DFT results

[PBE] CdMgZn2S2Se2 (space group P2): hole mass (harmonic mean over directions) = 0.372 m_e
[BLYP] SnGe2SiO8 (space group Pm): hole mass (harmonic mean over directions) = 1.404 m_e
[PBE] Al5GaPAs2Sb3 (space group Pm): hole mass (harmonic mean over directions) = 0.305 m_e, energy of mixing from Ga6PAs2Sb3 and Al6PAs2Sb3 in the Pm structure = 10.40 meV/atom
[r2SCAN+D3(BJ)] trigonal S1 Se1 W1 (space group P-3m1): hole mass (harmonic mean over directions) = 0.749 m_e
[PBEsol] triclinic Ge6 S5 Se7 (space group P1) (remark: doubtful): hole mass (harmonic mean over directions) = 2.601 m_e
[PBEsol] orthorhombic F14 Ge1 Si1 Tl6 (space group Cmmm) (remark: doubtful): hole mass (harmonic mean over directions) = 1.174 m_e
[LDA] rhombohedral Al1 Ga1 In1 O6 Sc1 (space group R3) (remark: doubtful): hole mass (harmonic mean over directions) = 1.542 m_e
[LDA] rhombohedral Bi2Te3: hole mass (harmonic mean over directions) = 0.134 m_e [experiment: hole mass = 0.2 m_e (300 K)]
[PBEsol] monoclinic ordered InCl0.5I0.5 (space group C2/m) (remark: doubtful): hole mass (harmonic mean over directions) = 0.251 m_e
[PBE+D3(BJ)] trigonal Ca1 Cl1 F1 (space group P3m1): hole mass (harmonic mean over directions) = 2.325 m_e
[PBE+D3(BJ)] In4Se3S (space group Cm), sheet, 1 layer (remark: doubtful): hole mass (harmonic mean over directions) = 6.268 m_e
[PBE+D3(BJ)] Sb2S3 (space group R-3m) (remark: doubtful: the gap is so narrow that the bands may be inverted): hole mass (harmonic mean over directions) = 0.245 m_e
[r2SCAN+D3(BJ)] monoclinic Hf2 S8 Ti1 Zr1 (space group P2/m), isolated sheet, 1L: hole mass (harmonic mean over directions) = 0.246 m_e
[r²SCAN] monoclinic S1 Te1 W1 (space group C2/m): hole mass (harmonic mean over directions) = 0.987 m_e
[PBEsol] monoclinic Ge1 Hf1 O8 Sn2 (space group P2/m): hole mass (harmonic mean over directions) = 1.600 m_e, energy of mixing from HfSn3O8 and HfGe3O8 in the P2/m structure = 16.03 meV/atom
[LDA] GaAlO3 (space group R32): hole mass (harmonic mean over directions) = 1.555 m_e
[WC] monoclinic ordered GeS0.5Se0.5 (space group P2_1/m): hole mass (harmonic mean over directions) = 0.467 m_e
[LDA] monoclinic ordered Cd0.75Zn0.25S (space group Cm): hole mass (harmonic mean over directions) = 0.308 m_e
[PBE] rhombohedral Al1 O3 Sc1 (space group R3c): hole mass (harmonic mean over directions) = 1.114 m_e, shear modulus (Hill average) = 98.07 GPa, Young's modulus (Hill average) = 248.9 GPa, elastic constant C11 = 363.5 GPa, elastic constant C12 = 164.9 GPa [experiment: Al1 O3 Sc1 (perovskite, Pnma): shear modulus = 140 GPa (isotropic aggregate)]
[WC] monoclinic Ga1 In3 N6 Sc2 (space group Cm): hole mass (harmonic mean over directions) = 0.438 m_e
[PBE] cubic ordered Ba0.25Sr0.75S (space group Pm-3m): hole mass (harmonic mean over directions) = 0.554 m_e, shear modulus (Hill average) = 29.81 GPa, Young's modulus (Hill average) = 73.78 GPa, highest zone-centre vibration of the computed cell = 220.8 cm⁻¹, energy of mixing from SrS and BaS in the Fm-3m structure = 27.19 meV/atom, Poisson's ratio (Hill average) = 0.237
[r²SCAN] monoclinic Al1 As3 Ga1 In1 (space group Pm): hole mass (harmonic mean over directions) = 0.149 m_e, energy of mixing from In2AlAs3 and Ga2AlAs3 in the Pm structure = 10.33 meV/atom
[PBE] tetragonal O2 Pb1 Zn1 (space group P4mm), isolated sheet, 1L: hole mass (harmonic mean over directions) = 0.544 m_e
[LDA] monoclinic ordered Sn0.5Ge0.5S2 (space group P2/m): hole mass (harmonic mean over directions) = 0.794 m_e